First-principles data

Crystal & Case & Functional & Remark & Result \\
\hline
rutile TiO2 with 2 Y_Ti and 1 V_O per 8-f.u. cell & lowest arrangement found, (110) film clamped to the lattice of SnO2, space group Imm2, the ideal rutile cell's axes a ≤ b, single domain at 0 K and fixed strain & r²SCAN+rVV10 with PBEsol's Born charges and ε∞ & this method missed its lab check; for one orientation of the dopants; undoped rutile TiO2 comes out much too soft & through-thickness large-signal dielectric constant κ for a ±1 MV/cm field swing 13.8; out-of-plane induced polarization at 1 MV/cm 1.13 μC cm⁻²; out-of-plane Wst at 1 MV/cm 0.57 J/cm³ \\
gas-phase DI process e⁻ + Mo(CO)(PF3) → 2e⁻ + Mo(CO)⁺ + PF3 & - & CCSD(T)//ωB97X-D3(BJ) & not checked against measurements; some of this molecule's thresholds have a large triples correction; a ground state's spin is unsure & Eth (thermochemical, 0 K) 7.88 eV \\